Simulation summary

HISS run on Hf₄NO in P2₁/c, (110) surface plane, 9.3 Å slab (remark: doubtful: it includes the strain energy of another functional's geometry) finished: specific surface energy = 2.5 J m-2
rev-vdW-DF2 run on AlGaPbBr₆ in R3 finished: bulk modulus B_0 = 10 GPa
HSE06 run on Au5Ag2Cu in I4/mmm, (100) surface, 6.0 Å film finished: theoretical E_g = 0.0 eV
r2SCAN run on SrAuO₂ in R3̄m finished: electronic density of states near the Fermi level (within about 0.4 eV) = 1.140 states/eV per atom
r2SCAN run on HfZr₂Pt₄Sb₄ in I4̄2m, neutral Zr-site vacancy, vs. pure elements, 33 atoms/cell finished: energy of formation = 4.5 eV
PET-OMat-S (machine-learned potential) run on NpFe2Ge2 in I4/mmm finished: mean atomic volume = 16 Å3/atom
PET-OMat-S (machine-learned potential) run on Y₃PdAl₃Si₂ in P6̄2m, (101̄0) surface plane, 17.8 Å slab finished: specific surface energy = 1.2 J m-2
r²SCAN+SOC run on K₂NaIrH₆ in Fm3̄m finished: mean atomic volume = 13 Å3/atom
MACE-MPA-0 (machine-learned potential) run on EuPdP in P6₃/mmc, (112̄0) surface plane, 6.2 Å slab finished: specific surface energy = 1.1 J m-2
PBEsol run on LiCuAl₂Se₄ in I4̄, Pb substituting for Li, 1 out of 8 finished: theoretical maximum gap around the Fermi energy = 1.468 eV, theoretical gap between the highest occupied and lowest unoccupied levels = 0.000 eV
HSE06 run on titanium(III) sulfide in R3̄, Cl substituting for S, 1 out of 18 finished: energy of substitution = 0.2 eV
r²SCAN+D3(BJ) run on ordered W₀.₅Mo₀.₅S₁.₅Se₀.₅ in P3̄m1, I substituting for Se, 1 out of 6 finished: energy of substitution = 1.8 eV
r2SCAN run on Nb₃Si₂ in P4/mbm, (100) surface plane, 6.7 Å slab finished: electronic density of states near the Fermi level (within about 0.2 eV) = 0.987 states/eV per atom
LDA run on TaTiVSnS8 in P2/m finished: electronic density of states near the Fermi level (within about 0.4 eV) = 0.428 states/eV per atom, spin polarization near the Fermi level = 19.81 %, maximum local spin moment = 0.910 μB
OFR2 run on Hf3TaNb3C7 in Cm, neutral Hf vacancy (site 3 of 3), 42-atom cell finished: electronic density of states near the Fermi level (within about 0.4 eV) = 0.262 states/eV per atom
r2SCAN run on In₃Ga₂Sn₂ in C2/m, (100) surface plane, 10.2 Å slab finished: electronic density of states near the Fermi level (within about 0.2 eV) = 0.462 states/eV per atom
r²SCAN+SOC run on Ca3Pd2As4 in C2/m, neutral As vacancy (next to 2 As and 1 Pd), 36-atom cell, from the pure elements (remark: doubtful: it includes the strain energy of another functional's geometry) finished: energy of formation = 1.0 eV
rVV10 run on SnZnS₂ in Cm (remark: doubtful: it relaxed to a cell whose proportions differ from the given one's by over 8%) finished: electron band mass = 0.29 m0
vdW-DF3-opt2 run on WPtNi in I4mm, (110) surface plane, 9.6 Å slab (remark: doubtful: it includes the strain energy of another functional's geometry) finished: specific surface energy = 2.9 J m-2
HSE12s run on Zr5Ga3, (101) film, about 7 Å thick finished: electronic density of states near the Fermi level (within about 0.2 eV) = 0.977 states/eV per atom
PBEsol run on Sr₅Ga₂Bi in Fmmm, Si substituting for Ga, 1 out of 8 finished: energy of substitution = -0.4 eV
LDA run on BeTl₂SiTe₄ in I4̄2m, (100) surface plane, 8.3 Å slab finished: CBM depth below vacuum = 5.0 eV
PET-OMat-S (machine-learned potential) run on Ag₂BiSbSe₄ in Imma, As substituting for Se (next to 3 Ag, 1 Bi and 2 Sb), 1 out of 16 finished: energy of substitution = 0.8 eV
PBEsol+D3(BJ) run on ordered ZnSn₀.₅Si₀.₅O₃ in C2 finished: theoretical maximum gap around the Fermi energy = 2.081 eV, theoretical gap between the highest occupied and lowest unoccupied levels = 2.081 eV